At the DD-PBE0 level, V_O defect in amorphous Ga-Zn oxide, Ga/Zn = 5/1 (mean over samples) (remark: a learned potential made the glass; not checked against measurements) shows a percolation threshold energy for long-range hopping above the most stable site, charge state +2 of 1.69 eV.
According to transition-state theory on r²SCAN+rVV10 (no better than guessing on published processes), the initial uptake of methoxo(methyl)bis(methylcyclopentadienyl)hafnium after the inhibitor acetylacetone (enol) (100 Pa; a layer with a one-molecule gap in each cell wherever it stays) on pristine W(110) compared to a-SiO<sub>2</sub> with a surface OH density of 4.1 per nm² (p<sub>precursor</sub> = 10 Pa) (remark: this method missed its lab check on sticking probabilities; first steps on ideal surfaces, not a film's selectivity; one patch of a glass that a learned potential made; the reference surface relaxed to a lower form; the slab has a lower form; this approach missed its lab check on selectivity; uptake on W(110) may be too low) has a log10[uptake rate on W(110) / uptake rate on SiO<sub>2</sub>] at 150 °C of 0.1.
At the scalar-relativistic r²SCAN level, a neutral Sr atom interacting with a neutral Pd atom in vacuum (minimum-energy electronic state among those found) shows an E<sub>HOMO</sub> at R = 0.3 Å of -3.20 eV, an E<sub>HOMO</sub> at R = 0.35 Å of -2.86 eV, an E<sub>HOMO</sub> at R = 0.4 Å of -1.36 eV, an E<sub>HOMO</sub> at R = 0.45 Å of -2.78 eV, an E<sub>HOMO</sub> at R = 0.5 Å of -3.41 eV and an E<sub>HOMO</sub> at R = 0.6 Å of -2.52 eV.
At the PBE0-D3(BJ) level, the gas-phase reaction Ca(NH2)2 → Ca(NH2) + NH2 (remark: not checked against measurements) shows a DH_298 (bond dissociation enthalpy) of 305.5 kJ/mol and a molar reaction entropy Δ_rS_m at 298 K and 1 bar of 129 J/(mol K).
According to rev-vdW-DF2, an ordered monolayer of the silanetriol C12H12O3Si (O-H* + R-Si(OH)3 → O-Si(OH)2R* + H2O, R = biphenyl-4-yl) on hydroxyl-terminated α-Al<sub>2</sub>O<sub>3</sub>(0001) (bridging OH, 15.3 nm⁻²) (packing density 3.41 molecules/nm², 2 per supercell) (remark: the silanes aren't cross-linked) has an average number of molecule–surface bonds of 1 per molecule and a mean molecule–substrate silicon–oxygen bond distance of 1.65 Å.
At the B2GP-PLYP-D3(BJ)//ωB97X-D3(BJ) level, the gas-phase ion-pair formation e⁻ + WOCl3 → WOCl2⁺ + Cl⁻ + e⁻ (remark: not checked against measurements) shows a thermodynamic threshold (T = 0 K) of 8.92 eV.
According to r²SCAN+rVV10, isolated Pt atom on substrate-free 1H-WSe<sub>2</sub> single layer with a through-thickness Se divacancy, one Se atom missing from each face at the same lateral site (where the adatom comes to rest) (remark: this method missed its lab check) has an atom–sheet distance, measured from the sheet's mid-plane of 2.00 Å.
At the HSE06 on r²SCAN geometries level, an O atom (bonded to 2 In, 1 Ga and 1 Zn; 3.87 Å from the defect) at interstitial H (charge +1; as a hydroxyl; nearest metals Zn at 2.5 Å, In at 2.6 Å, Ga at 3.0 Å, In at 3.0 Å and In at 3.2 Å) in InGaZnO<sub>4</sub> (amorphous) (remark: such values missed their lab check; a learned potential made the glass; includes a lasting rearrangement of the glass) shows a ¹⁷O quadrupolar coupling constant C_Q of -3.17 MHz.
At the HSE06 level, an O vacancy near the interface of HfO2/SiO2 on Si(001) (0.7 Å into the amorphous SiO2 from interface 1, the upper (001) face of Si against SiO2, total charge 0, reaction: Si-Si + HF → Si-F + H-Si) (remark: one path at one site in one model; an end point may not be fully relaxed; the path dips below its start; the reactants have a lower arrangement; not checked against measurements) shows an E<sub>a</sub>,fwd of 1.16 eV and a reaction energy of -1.67 eV.
At the transition-state theory on HSE06-D3(BJ)//r²SCAN+rVV10 level, bis(ethylcyclopentadienyl)ruthenium adsorbed on a full inhibitor layer of butanoic acid (bound by nPrCOOH + NH2* → C4H7O2* + NH3; 4.3 per nm²), less one molecule per cell, on non-crystalline Si<sub>3</sub>N<sub>4</sub> with 4.3 surface NH<sub>2</sub> and 4.3 surface NH per square nanometer (1.16 nm² surface unit cell) (remark: not checked against measurements; one patch of a glass that a learned potential made; the slab has a lower form; with estimated vibrations) shows an Arrhenius activation energy of molecular desorption at 250 °C of 0.66 eV, a log10[k<sub>des</sub>,mol (s⁻¹)] at 150 °C of 10.4, a log10[k<sub>des</sub>,mol (s⁻¹)] at 250 °C of 11.9 and a log10[k<sub>des</sub>,mol (s⁻¹)] at 350 °C of 12.9.
According to HSE06 on r²SCAN+rVV10 geometries, a substrate-free ZrO<sub>2</sub> film with a thickness of 6 cation layers, cut parallel to the (100) plane of the polar Pca21 crystal (polar axis along [001], (2×1) surface cell, no adsorbates) (remark: not checked against measurements; the k-mesh can miss a band edge) has a bulk-referenced electron affinity (average of the two surfaces) of 3.02 eV.
At the r²SCAN-D4//ωB97X-D3(BJ) level, the gas-phase ion-pair formation e⁻ + SiCl3(OMe) → SiCl3⁻ + OCH3⁺ (rearranged) + e⁻ (remark: not checked against measurements) shows a thermodynamic threshold (T = 0 K) of 9.41 eV.
According to ωB97X-D3(BJ), gaseous PH2Cl⁻ (doublet, anion of: chlorophosphine) has a harmonic vibrational wavenumber (mode 1 of 6, in increasing order) of 171 cm^-1, a harmonic vibrational wavenumber (mode 2 of 6, in increasing order) of 353 cm^-1, a harmonic vibrational wavenumber (mode 3 of 6, in increasing order) of 415 cm^-1, a harmonic vibrational wavenumber (mode 4 of 6, in increasing order) of 1119 cm^-1, a harmonic vibrational wavenumber (mode 5 of 6, in increasing order) of 2431 cm^-1 and a harmonic vibrational wavenumber (mode 6 of 6, in increasing order) of 2438 cm^-1.
According to HISS, a lead-on-hafnium substitution in monoclinic HfO<sub>2</sub> in P2<sub>1</sub>/c, no. 14 (net magnetization 1 μB (q = -1), 0 μB (q = -2)) (remark: one charge is never the lowest (negative U); such values missed their lab check) has a photoluminescence linewidth at 0 K for recombination of a conduction-band electron with the defect in charge state -1 of 0.62 eV.
According to PBEsol ΔSCF on r²SCAN geometries, interstitial nitrogen in wurtzite AlN in P6<sub>3</sub>mc, no. 186 (charge -3, atom: Al with 5 N at 1.85 to 2.05 Å, 2.0 Å from the defect) (remark: such values missed their lab check, which had only other elements) has an Al 2p core-level binding energy shift from the defect-free crystal of -1.88 eV.
At the transition-state theory on rev-vdW-DF2//r²SCAN+rVV10 level, the reaction Mg (adatom) + Ga (top layer) → Mg (top layer) + Ga (adatom) (an adatom's exchange into the top layer) on clean GaN(10-10) (1.32 nm² cell) (remark: not checked against measurements) shows a lg(k/s⁻¹) at 700 °C of 9.2, a lg(k/s⁻¹) at 900 °C of 9.8 and a lg(k/s⁻¹) at 1100 °C of 10.3.
At the binary-encounter-Bethe (BEB) theory on Hartree-Fock orbitals with an ωB97M-V threshold level, gaseous In(OiPr)3 (name: triisopropoxoindium) (remark: not checked against measurements) shows a peak total electron-impact ionisation cross-section of 32.4 Å² and an electron energy at the ionization cross section maximum of 82 eV.
At the harmonic transition-state theory on RPBE//rev-vdW-DF2 level, the reaction CHCHCHCHC* → CHCHCHCH* + C* on Si-terminated tetragonal MoSi2(112) (remark: the surface itself rearranges; the barrier may be too low, as DFT didn't follow the whole path; the saddle is mainly another motion than the bond's breaking) shows a log₁₀ of the forward rate constant k<sub>f</sub> (s⁻¹) at 200 °C of -9.6, a log₁₀ of the forward rate constant k<sub>f</sub> (s⁻¹) at 300 °C of -5.4, a log₁₀ of the forward rate constant k<sub>f</sub> (s⁻¹) at 400 °C of -2.4 and a 300 °C reverse rate constant per site at unit coverages, log10(k/s⁻¹) of 3.3.
According to r²SCAN+rVV10, the etch step (*Ge)2(*SiF)GeF → the surface without it + GeF2(g) (GeF2 leaving, with its neighbour's F) on Si0.5Ge0.5(100)-(2×1), with one F on each dimer atom (1.22 nm² cell) (remark: this method missed its lab check on desorption; for the first to leave a perfect terrace; one random arrangement of the alloy) has an energy change of reaction through to fully separated products of 4.56 eV and a desorption energy of the volatile product of 0.85 eV.
At the B2GP-PLYP-D3(BJ)//ωB97X-D3(BJ) level, dissociative electron attachment to gas-phase Ni(PF<sub>3</sub>)<sub>3</sub> producing Ni(PF<sub>3</sub>)<sub>2</sub>⁻ and PF<sub>3</sub> (remark: not checked against measurements; the double hybrid and the other functionals disagree; spin-contaminated) shows a thermodynamic threshold (T = 0 K) of 2.16 eV.
At the scalar-relativistic MP2 level, an isolated pair of neutral Y and Ru atoms (lowest electronic state found, relative to the separate atoms) (remark: not checked against measurements; far from CCSD(T), as second order isn't enough) shows a pair interaction energy at an interatomic distance of 1.4 Å of 17.95 eV and a pair interaction energy at an interatomic distance of 1.5 Å of 7.368 eV.
At the LAK + Boltzmann transport with a constant mean free path level, alpha-AuSe in C2/m, no. 12 (r²SCAN geometry, b < c < a setting) (remark: the same calculation in r2SCAN missed its lab check; without dispersion, so weakly bound layers or chains may lie too far apart; its Fermi surface is small, so slight doping could change this greatly; a component's sign depends on the scattering that is assumed; so anisotropic that a polycrystal's value can lie far from the mean; numerically unsure, as it hardly conducts in one direction) shows an orientation-averaged normal Hall coefficient at 295 K (low field, negative for n-type conduction) of 4.19 ×10⁻¹⁰ m³/C.
At the rev-vdW-DF2 level, surface decomposition of AlH(CH<sub>3</sub>)<sub>2</sub>* to Al(CH<sub>3</sub>)<sub>2</sub>* + H* on the Al termination of θ-CuAl<sub>2</sub>(001) (remark: this method puts whole depositions too far uphill) shows a reaction energy relative to isolated adsorbed species, without coadsorbate interactions of 0.43 eV.
According to scalar-relativistic LDA, a neutral Nb atom interacting with a neutral Ru atom in vacuum (energies in the center-of-mass system, collision at zero impact parameter, lowest state found) (remark: not checked against measurements) has a distance of closest approach at 1 eV of 1.538 Å, a distance of closest approach at 3 eV of 1.509 Å, a distance of closest approach at 10 eV of 1.430 Å, a distance of closest approach at 30 eV of 1.299 Å, a distance of closest approach at 100 eV of 1.100 Å and a distance of closest approach at 300 eV of 0.899 Å.
At the RPBE//r²SCAN+rVV10 level, the reaction Cl(surface) + HF(g) → F(surface) + HCl(g) on Si(111), Cl-capped at every top Si atom, with F in place of 5.2 Cl per nm² (surface unit cell of 1.15 nm²) (remark: r2SCAN+rVV10 missed its lab check on metals) shows a coverage-averaged reaction energy, 0 → this coverage of -0.30 eV and an interval-averaged reaction energy (coverage from 2.6/nm² to the current coverage) of -0.27 eV.
At the r²SCAN+rVV10 level, one Mn atom on suspended single-layer 1H-WSe<sub>2</sub> with a vacancy cluster of one W plus three nearest-neighbour Se atoms, cut from the top face (remark: not checked against measurements; leaving the opening costs more) shows an E<sub>b</sub>(top→bottom) through the sheet, referenced to the landing site of 0.07 eV and a permeation barrier through the sheet from the lower side, relative to the adsorption site where the atom lands of 0.03 eV.
At the r2SCAN level, the Ru adatom on the Al-terminated Ru<sub>2</sub>Al<sub>3</sub>(001) surface (Os<sub>2</sub>Al<sub>3</sub> structure) (bulk-truncated surface, most stable termination) (remark: not checked against measurements; uses lower magnetic states in which it wasn't relaxed) shows an attempt frequency (Vineyard) of 1.9 THz and a magnitude of the imaginary frequency along the reaction coordinate at the barrier top of 2.4 THz.
At the harmonic transition-state theory on RPBE//rev-vdW-DF2 level, the reaction NH3* → NH2* + H* on Ru(0001) precovered with 1.3 dmbd per nm² (1.59 nm² cell, dmbd: 2,3-dimethylbutadiene) (remark: any barrier to entering the layer is left out) shows a log10 of the reactive sticking coefficient at 300 °C, neglecting site blocking by the layer of -8.8.
According to PBE0-D3(BJ)/SMD//B3LYP-D4, the reaction HCl + [Al(OH)₃(NH₂)]⁻ → NH₃ + [AlCl(OH)₃]⁻ in aqueous solution (in pure water, 1 M undissociated molecules, continuum solvation only) (remark: checked against only a few measurements) has a change in Gibbs energy on reaction at 25 °C of -128.9 kJ/mol.
According to r²SCAN-D4//PBE0-D3(BJ), the gas-phase reaction Hf(tBu)(NMe2)3 → HfH(NMe2)3 + Me2C=CH2 (remark: not checked against measurements) has a single-step enthalpy barrier at 298 K of 129.7 kJ/mol.
At the r²SCAN-D4//PBE0-D3(BJ) level, the gas-phase reaction [InHMe2]2 → 2 InHMe2 (remark: not checked against measurements) shows a dissociation enthalpy at 298 K of 102.6 kJ/mol.
At the DD-RSH-CAM level, vanadium (V, which isn't a vacancy) on Zr's site in Pb2ZrTiO6 in R3m (remark: less sure for a partly filled d or f shell; a charge may not be stable; the carriers may be the host's own; this method missed its lab check) shows a (-2/-3) level relative to the valence band maximum of 3.22 eV and a (-2/-3) level's depth below the conduction band minimum of 1.17 eV.